Calculated properties

Compound & System & Method & Remark & In 1s XPS binding energy shift (initial-state approximation) referenced to the mean of all In sites in the defect-free film [eV] & In 1s binding energy shift in the initial-state approximation, relative to the same atom without the defect [eV] \\
\hline
amorphous InGaZnO4 of low density (5.53 g/cm³) & In atom (bonded to 6 O; 2.69 Å from the defect) at interstitial H (charge -1; as a hydroxyl; nearest metals In at 2.5 Å, In at 2.7 Å, Zn at 2.7 Å, In at 2.7 Å and In at 2.9 Å) & DFT (r2SCAN) & not checked against measurements; a learned potential made the glass; metals trap two of the electrons, and in HSE06 such forms are almost never as stable as charge +1; includes a lasting rearrangement of the glass; without the cell's charged background, about 0.2 eV higher per unit of positive charge; with the core hole its sign may differ & -0.10 & -0.05 \\